Computed values

When a Ti atom (bonded to 1 O at 1.89 Å and 6 N at 2.07 to 2.33 Å; bonded to the added O; 2.1 Å into the electrode from the electrode's outer plane) at interstitial O (3.2 Å into the electrode from the electrode's outer plane) in a stack of amorphous HfO2 layer between (001)-oriented TiN electrodes is calculated with PBEsol ΔSCF on r²SCAN geometries (remark: atoms' shifts narrowly missed their lab check; one small model of the interface; the stack has a lower, rebuilt form), the XPS binding-energy shift of Ti 2p from the same atom's defect-free value is 0.27 eV, the Ti 2p core-level shift in the initial-state approximation, with respect to the same atom in the absence of the defect is 0.22 eV and the final-state (screening) contribution to the Ti 2p binding energy shift relative to the same atom in the defect-free structure is 0.05 eV. We ran HSE06 ΔSCF on r²SCAN geometries on a fluorine atom occupying an oxygen lattice site (F_{O}) in rutile TiO2 (charge +1, atom: Ti with 5 O at 1.84 to 1.94 Å and 1 F at 2.11 Å, 2.1 Å from the defect) (remark: such values missed their lab check, which had only other elements) and found that its Ti 2p core-level binding energy shift from the defect-free crystal is -0.06 eV.